Calculated properties

Within ωB97M-V/C-PCM//B3LYP-D4, Si–Ge bond oxidation in Si(GeH₃)F₂-GeH₃ (SiGe model cluster) by aqueous HO₂⁻ (with 3 extra water molecules treated explicitly, 1 mol L⁻¹ etchant, oxidation via a multistep mechanism) (remark: this method missed its lab check; another path, with a much lower barrier, may be taken instead; ωB97M-V's barriers for Ge and SiGe are far above those from measured etch rates) is found to have a Gibbs free energy barrier at 25 °C (largest rise from the reactants or any preceding minimum) of 32.3 kJ/mol and a base-10 logarithm of the per-bond Eyring rate in s⁻¹ at 25 °C and an etchant concentration of 1 mol L⁻¹ of 7.1.
the aqueous cleavage of the Si-O bond of Si(OH)2-O in the ring Si(OH)2O(Si(OH)2O)2 (a cluster model of strained SiO2) by water (pure water, 3 explicit water molecules added, via the associative pathway) was studied in ωB97M-V/C-PCM//B3LYP-D4 (remark: this method missed its lab check), where its Gibbs free energy barrier at 25 °C (largest rise from the reactants or any preceding minimum) equals 93.5 kJ/mol and its log10 k (Eyring, per bond, k in s⁻¹, 25 °C, pure water) equals -3.6.
Within ωB97M-V/SMD//B3LYP-D4, the aqueous cleavage of the Ge-Si bond of GeH-Si at a corner of a ten-atom cage cut from silicon and capped with H, as on a (111) face, with Si elsewhere (a cluster model of SiGe) by F⁻ (3 additional explicit H₂O, etchant at 1 mol L⁻¹, alternative pathway (direct, no adduct) rather than the lowest found) (remark: this method missed its lab check; rough, as a constrained structure stands in for a saddle; ωB97M-V's barriers for Ge and SiGe are far above those from measured etch rates) is found to have a Gibbs free energy barrier at 25 °C (largest rise from the reactants or any preceding minimum) of 169.2 kJ/mol.
Within r²SCAN-D4/SMD//B3LYP-D4, the aqueous SiH₂F-GeH₃ + OH⁻ reaction (Si–Ge cleavage, SiGe cluster model) (3 additional explicit H₂O, etchant at 1 mol L⁻¹, associative reaction path) (remark: this method missed its lab check; rough, as its top isn't a saddle; ωB97M-V's barriers for Ge and SiGe are far above those from measured etch rates) is found to have a Gibbs free energy barrier at 25 °C (largest rise from the reactants or any preceding minimum) of 33.5 kJ/mol and a base-10 logarithm of the per-bond Eyring rate in s⁻¹ at 25 °C and an etchant concentration of 1 mol L⁻¹ of 6.9.
Within ωB97M-V/SMD//B3LYP-D4, hydrolytic Si–N bond scission by H₃O⁺ in aqueous acid for silicon oxynitride modeled as the Si(OSiH₃)₃-NHSiH₃ cluster (microsolvated by 3 extra waters, 1 mol/L etchant, associative route, not the most favorable path found) (remark: this method missed its lab check; ωB97M-V's Si-N barriers are far below those from measured etch rates) is found to have a Gibbs free energy barrier at 25 °C (largest rise from the reactants or any preceding minimum) of 53.1 kJ/mol.
the aqueous cleavage of the Si-O bond of Si(OH)2(O⁻)-OSiH3 (a cluster model of SiO2 in an alkali) by HF (3 additional explicit H₂O, etchant at 1 mol L⁻¹, associative reaction path) was studied in PBE0-D3(BJ)/SMD//B3LYP-D4 (remark: this method missed its lab check), where its Gibbs free energy barrier at 25 °C (largest rise from the reactants or any preceding minimum) equals 49.3 kJ/mol and its base-10 logarithm of the per-bond Eyring rate in s⁻¹ at 25 °C and an etchant concentration of 1 mol L⁻¹ equals 4.2.
the Si–N bond-breaking reaction between OH⁻ and a cluster mimicking silicon nitride (SiF₃-NHSiH₃) under aqueous conditions (microsolvated by 3 extra waters, 1 mol/L etchant, associative route, not the most favorable path found) was studied in ωB97M-V/C-PCM//B3LYP-D4 (remark: this method missed its lab check; ωB97M-V's Si-N barriers are far below those from measured etch rates), where its Gibbs free energy barrier at 25 °C (largest rise from the reactants or any preceding minimum) equals 62.2 kJ/mol.
the hydrolysis of the Si–C bond in Si(OH)₃-CH₂SiH₃ (a cluster model of SiC or SiCO) by water in aqueous solution (associative mechanism in pure water, 2 extra explicit H2O, alternative to the lowest-energy path found) was studied in PBE0-D3(BJ)/SMD//B3LYP-D4 (remark: this method missed its lab check), where its Gibbs free energy barrier at 25 °C (largest rise from the reactants or any preceding minimum) equals 183.2 kJ/mol.
Within PBE0-D3(BJ)/SMD//B3LYP-D4, the aqueous cleavage of the B-O bond of [B(OH)F2-OSiH3]⁻ (a cluster model of borosilicate glass) by water (helped by H3PO4) (3 further explicit waters, etchant at 1 mol/L, dissociative path) (remark: this method missed its lab check) is found to have a Gibbs free energy barrier at 25 °C (largest rise from the reactants or any preceding minimum) of 68.1 kJ/mol and a base-10 logarithm of the per-bond Eyring rate in s⁻¹ at 25 °C and an etchant concentration of 1 mol L⁻¹ of 0.9.
the oxidation of the SiGe model compound Si(GeH₃)(SiH₃)(OH)–H at the Si–H bond with HO₂⁻ in aqueous solution (with 3 extra water molecules treated explicitly, 1 mol L⁻¹ etchant, oxidation via a multistep mechanism) was studied in LC-ωPBE-D3(BJ)/SMD//B3LYP-D4 (remark: this method missed its lab check), where its Gibbs free energy barrier at 25 °C (largest rise from the reactants or any preceding minimum) equals 88.3 kJ/mol and its base-10 logarithm of the per-bond Eyring rate in s⁻¹ at 25 °C and an etchant concentration of 1 mol L⁻¹ equals -2.7.
Within LC-ωPBE-D3(BJ)/SMD//B3LYP-D4, the splitting of Si(OH)₃-OAs(OH)₂ (model cluster for arsenic-doped oxide) at its Si–O bond with H₃PO₄ as the etchant in aqueous medium (microsolvated by 3 extra waters, 1 mol/L etchant, associative route, not the most favorable path found) (remark: this method missed its lab check) is found to have a Gibbs free energy barrier at 25 °C (largest rise from the reactants or any preceding minimum) of 69.7 kJ/mol.
Within r²SCAN-D4/SMD//B3LYP-D4, the reaction of OH⁻ with GeH(GeH₃)F-H (a germanium cluster model) in water that breaks the Ge–H bond (microsolvated by 3 extra waters, 1 mol/L etchant, associative route, not the most favorable path found) (remark: this method missed its lab check; rough, as a constrained structure stands in for a saddle; ωB97M-V's barriers for Ge and SiGe are far above those from measured etch rates) is found to have a Gibbs free energy barrier at 25 °C (largest rise from the reactants or any preceding minimum) of 84.6 kJ/mol.
Within LC-ωPBE-D3(BJ)/SMD//B3LYP-D4, the reaction in which H₂O₂ in water oxidizes the gallium–antimony bond of the GaSb model cluster GaCl₂(H₂O)-SbH₂ (+3 explicit H2O, 1 M etchant, 1-step oxidation, alternative to the lowest route found) (remark: this method missed its lab check; the metal has fewer neighbors than in many solids, so may react far more easily than its film; the metal may hold too few waters; ωB97M-V's barriers on metals are below measured ones) is found to have a Gibbs free energy barrier at 25 °C (largest rise from the reactants or any preceding minimum) of 137.8 kJ/mol.
Si-O hydrolysis of Si(OH)₃-OZr(OH)₃(aq) by H2O (Zr silicate cluster) (pure water, 3 explicit water molecules added, via the associative pathway) was studied in PBE0-D3(BJ)/SMD//B3LYP-D4 (remark: this method missed its lab check; the metal has fewer neighbors than in many solids, so may react far more easily than its film; the metal may hold too few waters; forms with a further bridge, which can be much lower, were left out), where its Gibbs free energy barrier at 25 °C (largest rise from the reactants or any preceding minimum) equals 78.7 kJ/mol and its log10 k (Eyring, per bond, k in s⁻¹, 25 °C, pure water) equals -1.0.
Within PBE0-D3(BJ)/SMD//B3LYP-D4, the reaction in which H₂O₂ in water oxidizes the germanium–tin bond of the GeSn model cluster Ge(OH)₃-SnH₃ (with 3 extra water molecules treated explicitly, 1 mol L⁻¹ etchant, oxidation via a multistep mechanism) (remark: this method missed its lab check) is found to have a Gibbs free energy barrier at 25 °C (largest rise from the reactants or any preceding minimum) of 105.7 kJ/mol and a base-10 logarithm of the per-bond Eyring rate in s⁻¹ at 25 °C and an etchant concentration of 1 mol L⁻¹ of -5.7.
Y–O bond cleavage in Y(OH)₂(H₂O)-OY(OH)₂(H₂O) (a cluster model of Y₂O₃) by F⁻ in aqueous solution (pathway with the entering group first bound to the metal, at 1 M etchant with 3 more explicit waters) was studied in ωB97M-V/SMD//B3LYP-D4 (remark: this method missed its lab check; the metal has fewer neighbors than in many solids, so may react far more easily than its film; the metal may hold too few waters; ωB97M-V's barriers on metals are below measured ones; forms with a further bridge, which can be much lower, were left out), where its Gibbs free energy barrier at 25 °C (largest rise from the reactants or any preceding minimum) equals 69.5 kJ/mol and its base-10 logarithm of the per-bond Eyring rate in s⁻¹ at 25 °C and an etchant concentration of 1 mol L⁻¹ equals 0.6.
Si–O bond cleavage in the silicon cluster model SiH(SiH₃)₂-OH by H₃PO₄ in aqueous solution (microsolvated by 3 extra waters, 1 mol/L etchant, associative route, not the most favorable path found) was studied in ωB97M-V/C-PCM//B3LYP-D4 (remark: this method missed its lab check; rough, as a constrained structure stands in for a saddle), where its Gibbs free energy barrier at 25 °C (largest rise from the reactants or any preceding minimum) equals 61.0 kJ/mol.
Within ωB97M-V/SMD//B3LYP-D4, the reaction of the OH⁻ ion with Ge(SiH₃)(OH)₂-H (a cluster model of SiGe) in water that breaks the Ge-H bond (microsolvated by 3 extra waters, 1 mol/L etchant, associative route, not the most favorable path found) (remark: this method missed its lab check; ωB97M-V's barriers for Ge and SiGe are far above those from measured etch rates) is found to have a Gibbs free energy barrier at 25 °C (largest rise from the reactants or any preceding minimum) of 95.3 kJ/mol.
the cleavage by aqueous OH⁻ of the Si–N bond in the hydrogen-rich nitride or polysilazane cluster model SiH₃-NHSiH₃ (3 additional explicit H₂O, etchant at 1 mol L⁻¹, associative reaction path) was studied in LC-ωPBE-D3(BJ)/SMD//B3LYP-D4 (remark: this method missed its lab check; ωB97M-V's Si-N barriers are far below those from measured etch rates), where its Gibbs free energy barrier at 25 °C (largest rise from the reactants or any preceding minimum) equals 48.3 kJ/mol and its base-10 logarithm of the per-bond Eyring rate in s⁻¹ at 25 °C and an etchant concentration of 1 mol L⁻¹ equals 4.3.
the aqueous cleavage of the Si-O bond of Si(OSiH3)2(CH3)-OSiH3 (a cluster model of a low-k organosilicate) by HF2⁻ with NH4⁺ (3 further explicit waters, etchant at 1 mol/L, its parts already together, associative path) was studied in PBE0-D3(BJ)/SMD//B3LYP-D4 (remark: this method missed its lab check), where its Gibbs free energy barrier at 25 °C (largest rise from the reactants or any preceding minimum) equals 71.5 kJ/mol and its base-10 logarithm of the per-bond Eyring rate in s⁻¹ at 25 °C and a pre-associated etchant concentration of 1 mol L⁻¹ equals 0.3.
Within LC-ωPBE-D3(BJ)/SMD//B3LYP-D4, the aqueous Si(NH₂)₃-NHSi(CH₃)₃ + OH⁻ reaction (Si–N cleavage, SiCN cluster model) (3 additional explicit H₂O, etchant at 1 mol L⁻¹, associative reaction path) (remark: this method missed its lab check; ωB97M-V's Si-N barriers are far below those from measured etch rates) is found to have a Gibbs free energy barrier at 25 °C (largest rise from the reactants or any preceding minimum) of 77.8 kJ/mol and a base-10 logarithm of the per-bond Eyring rate in s⁻¹ at 25 °C and an etchant concentration of 1 mol L⁻¹ of -0.8.
Within PBE0-D3(BJ)/SMD//B3LYP-D4, HF-induced Si–H bond breaking in the SiGe model cluster Si(GeH₃)(OH)₂–H in water (3 additional explicit H₂O, etchant at 1 mol L⁻¹, associative reaction path) (remark: this method missed its lab check) is found to have a Gibbs free energy barrier at 25 °C (largest rise from the reactants or any preceding minimum) of 60.9 kJ/mol and a base-10 logarithm of the per-bond Eyring rate in s⁻¹ at 25 °C and an etchant concentration of 1 mol L⁻¹ of 2.1.
the aqueous cleavage of the Si-F bond of SiH3-F by acid hydrolysis with H3O⁺ (3 further explicit waters, etchant at 1 mol/L, associative path) was studied in r²SCAN-D4/SMD//B3LYP-D4 (remark: this method missed its lab check; probably too high, as the hydronium must stay beside the bond), where its Gibbs free energy barrier at 25 °C (largest rise from the reactants or any preceding minimum) equals 69.7 kJ/mol and its base-10 logarithm of the per-bond Eyring rate in s⁻¹ at 25 °C and an etchant concentration of 1 mol L⁻¹ equals 0.6.
the aqueous cleavage of the Si-Si bond of SiH(OH)-SiH2 in the ring SiH(OH)(SiH2)3 (a cluster model of amorphous silicon) by F⁻ (3 additional explicit H₂O, etchant at 1 mol L⁻¹, associative reaction path) was studied in r²SCAN-D4/SMD//B3LYP-D4 (remark: this method missed its lab check), where its Gibbs free energy barrier at 25 °C (largest rise from the reactants or any preceding minimum) equals 33.7 kJ/mol and its base-10 logarithm of the per-bond Eyring rate in s⁻¹ at 25 °C and an etchant concentration of 1 mol L⁻¹ equals 6.9.